DFT results

TaIrCo6 in P4/mmm was studied in r²SCAN, where its a-axis lattice constant equals 3.613 angstrom and its cell length c equals 7.333 angstrom. Within SevenNet-0 (machine-learned potential), tetragonal Ti₄TaFe₅ in P4/mmm is found to have a C11 of 254.6 GPa, a C12 of 131.8 GPa, a C13 of 138.4 GPa, a C33 of 248.9 GPa and a C44 of -9.33 GPa. The (110) surface of MnGa2O4 in C2/m (8.6 Å film) was studied in r²SCAN (remark: not the ground state), where its valence band maximum below the vacuum level equals 4.47 eV. Within PET-OMat-S (machine-learned potential), gallium-site boron in orthorhombic ordered In₀.₇₅Ga₀.₂₅As in Amm2 (1 out of 4) is found to have a substitution energy of 2.01 eV.